Simulation summary

PET-OMAD-S (machine-learned potential) gives C54 titanium digermanide in Fddd, orthorhombic an enthalpy of formation of -0.53 eV atom⁻¹.
DFT (PBEsol) gives TiNb<sub>2</sub>N<sub>3</sub> in Cmcm, orthorhombic an enthalpy of formation of -1.48 eV atom⁻¹.